DFT results

- In2PdPtBa (space group P4/nmm, No. 129), (100)-oriented surface, 7.1 Å film: WC (remark: doubtful: it includes the strain energy of another functional's geometry) surface energy 0.9 J/m2
- Sr2Ba5 (space group R-3m, No. 166), (11-20)-oriented surface, 10.2 Å film: DFT (PBEsol) surface energy 0.4 J/m2
- In2CuAu6 (space group P42/mnm, No. 136), (001)-oriented surface, 4.0 Å film: HISS (remark: doubtful: it includes the strain energy of another functional's geometry) surface energy 1.0 J/m2
- Ni2MgAs (space group Cmcm, No. 63), (010)-oriented surface, 9.6 Å film: PET-OMat-S (machine-learned potential) surface energy 1.1 J/m2
- SrPS4 (space group P-1, No. 2), (010)-oriented surface, 12.7 Å film: HSE06 hybrid DFT surface energy 0.2 J/m2
- Zn3Hf5 (space group P4/mmm, No. 123), (110)-oriented surface, 11.3 Å film: HSE06 hybrid DFT (remark: doubtful: it includes the strain energy of another functional's geometry) surface energy 2.0 J/m2
- Ni2Co4Fe (space group R3m, No. 160), (11-20)-oriented surface, 6.1 Å film: MACE-MPA-0 (machine-learned potential) surface energy 2.5 J/m2
- TiTe (titanium monotelluride) (space group Pnma, No. 62), (001)-oriented surface, 10.0 Å film: DFT (PBEsol) surface energy 1.1 J/m2
- Fe5VTi4 (space group P4/mmm, No. 123), (101)-oriented surface, 11.4 Å film: r2SCAN meta-GGA (remark: doubtful) surface energy 2.6 J/m2
- SnPtS (space group Pca21, No. 29), (100)-oriented surface, 12.2 Å film: r²SCAN+SOC (remark: doubtful: it includes the strain energy of another functional's geometry) surface energy 1.2 J/m2
- SnPd8Sb2 (space group C2/m, No. 12), (100)-oriented surface, 13.8 Å film: BEEF-vdW (remark: doubtful: it includes the strain energy of another functional's geometry) surface energy 0.9 J/m2
- Sc6PAs5 (space group C2/m, No. 12), (010)-oriented surface, 17.1 Å film: HSE06 hybrid DFT (remark: doubtful: it includes the strain energy of another functional's geometry) surface energy 1.5 J/m2